When a nearest-neighbor Ga_Al–Li_Al pair in AlN (charge +1, spin 3/2, about Cs symmetry, nucleus: N with 3 Al at 1.87 Å and 1 Li at 2.01 Å, 3.28 Å from the atom with the most spin) is calculated with hybrid DFT (HSE06), the principal ¹⁴N hyperfine value (smallest in size) is 1.88 MHz, the principal ¹⁴N hyperfine value (middle in size) is 1.97 MHz, the principal ¹⁴N hyperfine value (largest in size) is 12.7 MHz and the core-polarization part of the isotropic ¹⁴N hyperfine coupling is -4.33 MHz.